Simulation summary

trigonal In3 Ni2 (space group P3̄m1, #164) was studied in r²SCAN + spin-orbit coupling (remark: not checked against measurements), where its electron-phonon coupling strength λ equals 0.160, its transport electron-phonon coupling constant λtr along a equals 0.175, its c-axis transport electron–phonon coupling constant equals 0.158 and its Allen-Dynes logarithmic average phonon frequency equals 14.5 meV.
The C_Al-C_O associate in sapphire (Al₂O₃) (charge +3) was studied in r2SCAN, where its atoms-in-molecules (AIM) charge of one oxygen atom 2.9 Å from the defect's center equals -1.67 e, its atoms-in-molecules (AIM) charge of one aluminum atom 3.0 Å from the defect's center equals 2.50 e, its atoms-in-molecules (AIM) charge of one oxygen atom 3.1 Å from the defect's center equals -1.67 e, its atoms-in-molecules (AIM) charge of one aluminum atom 3.1 Å from the defect's center equals 2.49 e, its atoms-in-molecules (AIM) charge of one oxygen atom 3.5 Å from the defect's center equals -1.68 e and its atoms-in-molecules (AIM) charge of one aluminum atom 3.5 Å from the defect's center equals 2.51 e.
cleavage of chlorine from surface-bound SiCl₃I, with SiCl₂I and Cl both staying adsorbed, on C54-TiSi₂(111) terminated by silicon was studied in harmonic transition-state theory on optB88-vdW//rev-vdW-DF2 (remark: the same calculation in rev-vdW-DF2 missed its lab check on barriers), where its log10 of the rate constant of the forward reaction in s⁻¹ at 200 °C equals 6.8, its log10 of the rate constant of the forward reaction in s⁻¹ at 300 °C equals 7.8, its log10 of the rate constant of the forward reaction in s⁻¹ at 400 °C equals 8.5, its log10 of the backward rate constant in site⁻¹ s⁻¹ at 300 °C and unit coverages equals 0.7 and its log10 of the reactive sticking coefficient at 300 °C equals -4.2.
Within r²SCAN on r²SCAN+rVV10 geometries, a free-standing (001) film of 6 cation layers cut from anatase (I41/amd) TiO2 (in-plane lattice relaxed, with areas as cut, bare) (remark: not checked against measurements) is found to have a surface energy σ (mean of both faces) of 0.94 J/m² and a magnitude of the vacuum-level step across the film of 0.00 eV.
the gas-phase reaction Zn(OMe)2 + H2S → Zn(OMe)(SH) + MeOH was studied in ωB97M(2)//PBE0-D3(BJ) (remark: not checked against measurements), where its reaction enthalpy ΔHr at T = 298 K equals -60.9 kJ mol⁻¹.
Within ωB97M-V//ωB97X-D3(BJ), the gas-phase dissociation Ir(EtCp)(C2H4)⁺ → Ir(EtCp) + C2H4⁺ (remark: not checked against measurements) is found to have a dissociation energy D_0 of 6.52 eV.
Within r²SCAN with HSE06 band edges, the point defect S_O in cassiterite (SnO₂) (in the growth that favours it most, with chemical potentials relative to the elements of -0.5 eV for S and -2.57 eV for O) (remark: an unsure finite-size correction; not checked against measurements) is found to have an E_f(q = +6, EF = E_VBM) of -4.58 eV, an E_f(q = +5, EF = E_VBM) of -3.30 eV, an E_f(q = +4, EF = E_VBM) of -2.70 eV and an E_f(q = +3, EF = E_VBM) of -0.73 eV.
The point defect Al_Ga in corundum-type Ga₂O₃ (neutral, averaged over directions) was studied in HSE06 (partly with r²SCAN force constants) + T-matrix and Boltzmann transport (remark: the same calculation in r2SCAN missed its lab check), where its concentration of defects at which the phonon thermal conductivity at 300 K falls by 10% equals 5e+20 cm^-3.
Migration of the H interstitial in cubic C1 Nb1 (space group Fm3̄m, #225) (no tunneling, under 1 bar of H2, as if the solution stayed dilute and no compound formed) was studied in RPBE + harmonic transition-state theory on rescaled r²SCAN geometries and vibrations (remark: not checked against measurements; the defect's cell may have distorted, which slightly raises its energy; the barrier differs much at the rougher settings that chose the path), where its log10 permeability in atoms/(m·s) at 100 °C equals -14.7, its log10 permeability in atoms/(m·s) at 400 °C equals 0.6 and its log10 permeability in atoms/(m·s) at 800 °C equals 7.8.
The reaction HfCp(NMe2)3 → C11H22HfN3* + H* (by C-H scission; HfCp(NMe2)3 = (cyclopentadienyl)tris(dimethylamido)hafnium) at a full inhibitor layer of butanethiol (bound by BuSH → C4H9* + S* + ½ H2; 2.7 per nm²) on bare W(110) (1.48 nm² cell) was studied in optB88-vdW//r²SCAN+rVV10 (remark: not checked against measurements; an unconfirmed saddle; the inhibitors move aside, over an unknown barrier), where its ETS relative to the separated reactants equals 0.42 eV, its reaction barrier from the adsorbed state equals 1.56 eV and its shift of the transition-state energy by the inhibitor, inhibited less uninhibited surface, each at its best site equals 2.95 eV.
Within LAK on r²SCAN geometries, an O atom (bonded to 2 In and 1 Ga; 3.32 Å from the defect) at an O vacancy (charge 0; the missing O was bonded to 2 In and 2 Zn; nearest metals Zn at 1.6 Å, Zn at 1.9 Å, In at 2.1 Å, In at 2.5 Å and Ga at 3.4 Å) in amorphous In-Ga-Zn oxide (In:Ga:Zn = 2:1:1) (remark: such values missed their lab check; a learned potential made the glass) is found to have a ¹⁷O QCC (C_Q) of 4.68 MHz.
a pair of neutral Ga and Ru atoms in vacuum (lowest electronic state found, relative to the separate atoms) was studied in scalar-relativistic CCSD(T) (remark: not checked against measurements), where its interatomic potential energy U(r) at r = 0.9 Å equals 226.8 eV, its interatomic potential energy U(r) at r = 1 Å equals 143.2 eV, its interatomic potential energy U(r) at r = 1.1 Å equals 90.74 eV, its interatomic potential energy U(r) at r = 1.3 Å equals 36.12 eV, its interatomic potential energy U(r) at r = 1.4 Å equals 22.30 eV and its interatomic potential energy U(r) at r = 1.5 Å equals 13.06 eV.
Within LC-ωPBE-D3(BJ)/SMD//B3LYP-D4, aqueous-phase Si–O bond scission in the SiO₂ cluster model SiF₃-OSi(OH)₃ by HF in the presence of HCl (3 further explicit waters, etchant at 1 mol/L, its parts already together, associative path) (remark: this method missed its lab check) is found to have a Gibbs energy of activation at 25 °C taken as the largest increase from the reactants or any preceding minimum of 34.3 kJ mol⁻¹ and a decadic logarithm of the Eyring–Polanyi rate per bond in s⁻¹ at 25 °C with the pre-formed etchant complex at 1 mol dm⁻³ of 6.8.
The reaction Bi (second layer) + Si (top layer) → Bi (top layer) + Si (second layer) (direct exchange between the top two layers; the two bonded atoms swap places directly, with no adatom or vacancy to help) on clean strained-Si (001) surface (2×1, −1.5% in-plane strain) (2.29 nm² cell) was studied in RPBE//r²SCAN+rVV10 (remark: not checked against measurements), where its reaction energy equals -1.60 eV.
Within optB88-vdW//rev-vdW-DF2, AlH3(N(CH3)3) adsorbed on Al/Ni-terminated NiAl(110) precovered with 4.3 CO per nm² (0.94 nm² cell) (remark: the same calculation in rev-vdW-DF2 missed its lab check on clean surfaces) is found to have an E_ads (negative if bound) of -2.03 eV and a change in adsorbate binding energy from the clean surface (positive = weakened, negative = strengthened) of -0.20 eV.
ZB GaN:Be,O (4.17% of cations replaced by Be, 4.17% of anions by O) (stress-free, one quasi-random Ga46Be2N46O2 cell) was studied in r²SCAN+rVV10, where its ECN of Ga equals 4.0, its average length of bonds to Ga equals 1.940 angstrom, its ECN of Be equals 3.2, its average length of bonds to Be equals 1.751 angstrom, its ECN of N equals 4.0 and its average length of bonds to N equals 1.930 angstrom.
The etch step (*N)2(*NH)Si(SH) + HF(g) + H2O(g) → (*N)2(*NH)SiF + H2O(g) + H2S(g) (HF replacing SH, with H2O as the proton's relay) on NH₂/NH-terminated β-Si₃N₄(0001) (6.0 NH₂/nm², 6.0 NH/nm²) (1.50 nm² cell) was studied in r²SCAN+rVV10, where its Si-F distance at the transition state (a bond that the reaction forms) equals 2.00 Å, its O-H distance at the transition state (a bond that the reaction forms) equals 0.98 Å, its S-H distance at the transition state (a bond that the reaction forms) equals 1.35 Å, its scissile F–H bond length in the transition structure equals 1.69 angstrom, its scissile O–H bond length in the transition structure equals 2.19 angstrom and its scissile Si–S bond length in the transition structure equals 2.39 angstrom.
Within binary-encounter-Bethe (BEB) theory on Hartree-Fock orbitals with an ωB97M-V threshold, gaseous Nb(NtBu)F3 (name: (tert-butylimido)trifluoroniobium) (remark: not checked against measurements; Hartree-Fock's electronic state may differ from DFT's) is found to have a k_ion (Maxwellian electrons, kBT = 2 eV) of 2.4e-16 m³/s, a k_ion (Maxwellian electrons, kBT = 3 eV) of 2.2e-15 m³/s, a k_ion (Maxwellian electrons, kBT = 5 eV) of 1.6e-14 m³/s and a k_ion (Maxwellian electrons, kBT = 10 eV) of 1e-13 m³/s.
The etch step (*O)2SiF2 + HF(g) → (*O)SiF3 + *OH (HF breaking the Si-O back bond, with a neighbouring group of the surface as the proton's relay) on OH-terminated a-SiO₂, 4.1 OH/nm² (at a site where one Si atom starts bonded to F at 1.58, F at 1.58, O at 1.59, O at 1.61 Å, 1.45 nm² cell) was studied in transition-state theory on HSE06-D3(BJ)//r²SCAN+rVV10 (remark: r2SCAN+rVV10 missed its lab check on barriers; one patch of a glass that a learned potential made; one site of one small amorphous model; the surface is metastable, as it has a lower form), where its log10 of the rate of passing over the activation barrier in s⁻¹ per available site, gas reactant at 1 Torr, 25 °C equals -29.7, its log10 of the rate of passing over the activation barrier in s⁻¹ per available site, gas reactant at 1 Torr, 250 °C equals -16.0, its log10 of the rate of passing over the activation barrier in s⁻¹ per available site, gas reactant at 1 Torr, 600 °C equals -8.6, its base-10 logarithm of the forward rate constant in s⁻¹ at 25 °C, with the adsorbed state as the initial state equals -28.4, its base-10 logarithm of the forward rate constant in s⁻¹ at 250 °C, with the adsorbed state as the initial state equals -10.9 and its base-10 logarithm of the forward rate constant in s⁻¹ at 600 °C, with the adsorbed state as the initial state equals -1.6.
aqueous [Ti(C2H4NO2)2(OH)2] (distorted octahedral, singlet, ligand bound by 2 amine N and 2 carboxyl O; ligand, in any protonation state: glycinate) was studied in ωB97M-V/SMD//B3LYP-D4 with no outer waters, where its lowest titanium–carboxyl oxygen Wiberg bond order equals 0.51, its largest titanium–carboxyl oxygen Wiberg bond order equals 0.59, its lowest Wiberg bond order from Ti to the ligand's amine N equals 0.29, its highest Wiberg bond order from Ti to the ligand's amine N equals 0.40, its minimum titanium–hydroxide Wiberg bond index equals 0.99 and its max Wiberg BO for Ti–hydroxo bonds equals 1.06.
Within r²SCAN on r²SCAN+rVV10 geometries, 2H-MoTe2 (P63/mmc) with Nb on 3.12% of the Mo sites (4.1×10²⁰ cm⁻³) (bulk layered crystal, periodic array of neutral dopants, at the undoped r2SCAN+rVV10 lattice, no spin-orbit coupling) (remark: not checked against measurements; the sampled k-points may miss some valleys) is found to have a depth of the Fermi level below the VBM (pristine host, same hole density, compensating jellium) of 0.120 eV.
single-layer WSe₂ stacked on polar single-layer Ga₂Se₃ with the α-In₂Se₃ structure (2×2 on √3×√3 cells, rotated by 30°, the polar layer strained to fit, the polar layer's dipole towards WSe2, which lies on its fourfold side) was studied in rev-vdW-DF2 (remark: not checked against measurements), where its valence band edge Ev relative to the vacuum above the top surface equals -5.116 eV and its E_CBM − E_vac (top side) equals -4.088 eV.
Within rev-vdW-DF2, Sb_Ga in free-standing monolayer GaS (remark: not checked against measurements) is found to have an E_form of the neutral defect relative to elemental solid Sb and solid Ga of 2.60 eV.
The F_O-S_O associate in m-HfO₂ (charge +1, on the O site with 3 Hf at 2.04 to 2.14 Å) was studied in r2SCAN, where its atoms-in-molecules (AIM) charge of one hafnium atom 2.9 Å from the defect's center equals 2.66 e, its atoms-in-molecules (AIM) charge of one hafnium atom 3.0 Å from the defect's center equals 2.59 e, its atoms-in-molecules (AIM) charge of one oxygen atom 3.3 Å from the defect's center equals -1.30 e, its atoms-in-molecules (AIM) charge of one oxygen atom 3.5 Å from the defect's center equals -1.34 e, its mean Bader charge per atom for 2 O atoms lying 3.6 Å from the defect center equals -1.29 e and its mean Bader charge per atom for 2 O atoms lying 3.7 Å from the defect center equals -1.35 e.
Within LAK on r²SCAN geometries, an O atom (bonded to 3 In and 1 Zn; 2.83 Å from the defect) at an O vacancy (charge +2; the missing O was bonded to 4 In; nearest metals In at 2.3 Å, In at 2.5 Å, In at 2.6 Å, In at 2.7 Å and Zn at 3.2 Å) in amorphous In-Zn oxide (In:Zn = 5:1) (remark: such values missed their lab check; a learned potential made the glass; the sign means little, as η is near 1) is found to have a ¹⁷O QCC (C_Q) of 2.64 MHz.
The reaction MoO2Cl2 → MoO2Cl* + Cl* at a full inhibitor layer of hexafluoroacetylacetone (enol) (bound by Hhfac → C5HO2F6* + ½ H2; 2.6 per nm²) on Mo (110), bare (1.54 nm² cell) was studied in rev-vdW-DF2//r²SCAN+rVV10 (remark: not checked against measurements; other bonds change too), where its energy change of reaction from isolated reactants to adsorbed products equals -2.10 eV.
Within PBEsol at r²SCAN's lattice, B on Si's site next to interstitial Li in diamond cubic Si (space group Fd-3m) (charge 0, C3v symmetry, local vibrational mode: the 2nd highest of 2, 2-fold degenerate) is found to have a harmonic vibrational frequency (64-site supercell, single k-point) of 580 cm-1.
Within LAK, substitutional Al_Ti in the a-HfO₂-based stack between TiN(111) electrodes, O excess 5.2 nm⁻² (in the electrode's outer plane at interface 1, at a site bonded to 3 N + 3 O, 8.6×10¹³ per cm²) (remark: one site in one model; only its sign was checked against measurements) is found to have a ΔΦB,n (> 0 when the effective work function increases) of -0.03 eV.
Within scalar-relativistic r²SCAN, an isolated pair of neutral Pd and I atoms (lowest electronic state found, positive if the I end is positive) is found to have a net electric dipole at a pair distance of 0.35 Å of -3.02 D, a net electric dipole at a pair distance of 0.4 Å of -0.60 D, a net electric dipole at a pair distance of 0.45 Å of -3.81 D, a net electric dipole at a pair distance of 0.5 Å of -3.84 D, a net electric dipole at a pair distance of 0.6 Å of 2.17 D and a net electric dipole at a pair distance of 0.7 Å of 1.11 D.
the splitting of surface-bound CH₃CH₂OH into surface-bound CH₃CHOH and one H adatom on Ru(0001) with C6H5C2H5 preadsorbed at an areal density of 1.3 nm⁻² (1.59 nm² cell, PhEt: ethylbenzene) was studied in r²SCAN+rVV10//rev-vdW-DF2 (remark: the same calculation in rev-vdW-DF2 missed its lab check on clean surfaces' barriers), where its reaction barrier measured from the adsorbed reactant equals 0.77 eV and its reverse Ea relative to isolated adsorbed products equals 0.98 eV.
Within r²SCAN+rVV10, one Zr adatom on free-standing 1L 1H-MoS₂ with one substitutional Nb (Nb_Mo) (where it lands) is found to have a Bader charge of Zr of 1.17 e, a Hirshfeld-partitioned spin magnetization on Zr of 1.94 μ_B, a total spin moment M_tot of 3 μ_B, a shortest Zr–S distance d_min of 2.53 angstrom and a shortest Zr–Nb distance d_min of 3.27 angstrom.
Within PBEsol, an isolated 1 nm thick (111) slab of cubic Co (space group Fm3̄m, #225) (5 atomic layers, 300 K, current along [10-1]) (remark: not checked against measurements; a lower magnetic state may have been missed) is found to have a ballistic Landauer conductance per width of 18.2 G₀/nm, a Sharvin conductance per unit cross section GSh/A of 1.41 ×10¹⁵ S/m², a (G_bal/A)/(G_bal/A)_bulk of 0.850, a fraction of bulk conductivity at the same constant scattering time of 0.795 and a relative contribution of the majority spin channel to the total ballistic conductance of 38 %.